| Compound | Case | Method | Remark | Result |
|---|---|---|---|---|
| alpha-quartz silicon(IV) oxide | point defect P_i | DFT (r2SCAN) | the spin is unsure; a lower state may be missing; this charge state isn't settled | local magnetic moment on the P atom in charge state +2, within its PAW sphere 0.40 μ_B; local magnetic moment on the P atom in charge state 0, within its PAW sphere 0.36 μ_B |
| clean Ru(0001) surface | reaction Ru(C6H6)(chd) → C12H13Ru* + H* (by C-H scission; Ru(C6H6)(chd) = (benzene)(1,3-cyclohexadiene)ruthenium) at a full inhibitor layer of acetylacetone (enol) (bound by Hacac → C5H7O2* + ½ H2; 2.5 per nm²), less one molecule per cell,, 1.57 nm² cell | r2SCAN+rVV10 | a spectator ligand has slipped on or left its metal | TS bond length of the reacting C–H pair 1.56 angstrom; TS bond length of the reacting H–Ru pair 1.66 angstrom; TS bond length of the reacting C–Ru pair 2.22 angstrom |
| a Si dangling bond (backed by three Si) near the interface of HfO2 on Si(001) | 0.6 Å into the Si from interface 1, the upper (001) face of Si against HfO2, total charge 0, reaction: Si• + H2O → Si-OH + H | r2SCAN+rVV10 | one path at one site in one model; the released atom ends up bonded, not free; an end point may not be fully relaxed; more than one step, with one saddle converged; not checked against measurements | relative energy of the transition state (zero: separated neutral dangling bond and H2O gas molecule) 0.98 eV |
| reaction Al(CH3)2* → Al(CH3)* + CH3* on Al/Ni-terminated NiAl(110) precovered with 6.4 CH per nm² | 0.94 nm² cell | optB88-vdW//rev-vdW-DF2 | this method puts whole depositions too far uphill; the layer rearranges into a lower form than its reference; the layer has a lower arrangement that the search missed | surface reaction energy ΔE, each adsorbate in its own cell 0.36 eV |
| a-InGaZnO4 cooled at a rate of 270 × 10¹² K/s | O atom (bonded to 2 Ga and 1 Zn at 1.81 to 1.98 Å), defect-free, quenched sample 7 | DFT (r2SCAN) | such values missed their lab check; a learned potential made the glass | C_Q (e²qQ/h) of ¹⁷O 5.49 MHz; η (EFG) 0.55 |
| elementary step CCN* + * → C2* + N* on CoSi2(111) with Si termination | - | rev-vdW-DF2 | this method missed its lab check; the surface itself rearranges | forward activation barrier from the adsorbed reactant 1.16 eV |
| Si(001)-(2×1) with all other surface sites capped by Cl | reaction B2H6(g) → BH3* + BH3(g) (dissociative adsorption) at the two atoms of one dimer (bare Si and bare Si), 2.36 nm² cell | r2SCAN+rVV10 | the saddle covers only part of the step | transition-state interatomic distance of the B–Si bond made in the reaction 2.35 angstrom; d(B–B) at the TS (bond cleaved) 1.81 angstrom; transition-state interatomic distance of the B–H bond broken in the reaction, smaller of two values 1.33 angstrom; transition-state interatomic distance of the B–H bond broken in the reaction, larger of two values 1.56 angstrom; minimum possible magnitude of the imaginary frequency at the saddle point 249 1/cm |
| Mn substituting for Ru at the Σ3 (111)[1-10] symmetric tilt grain boundary in CsCl-type RuAl | one solute atom per 0.62 nm² | RPBE | not checked against measurements; the fracture surfaces are metastable | Rice-Wang embrittlement energy per solute atom, signed negative for embrittlers and positive for cohesion enhancers, solute at its lowest-energy site on either fracture surface -0.98 eV |